[DFT-PBEsol] Hf2 In2 Mn1 S6 (space group C2/m): maximum atom-resolved spin moment = 4.023 μB
[DFT-r2SCAN] Mn2SCl2 (space group C2/m): maximum atom-resolved spin moment = 4.464 μB